First-principles data

| compound | space group | functional | remark | energy relative to the wurtzite structure [meV/atom] |
|---|---|---|---|---|
| BeO | P42/mnm | Tersoff (force field) | - | 162.8 |
| sphalerite ZnTe | - | DFT-LDA | - | -6.38 |
| rock-salt CdS | Fm-3m | DFT-LDA | doubtful: it includes the strain energy of another functional's geometry | 73.74 |
| BN | F$\bar{4}$3m | r²SCAN+rVV10 | - | -19.53 |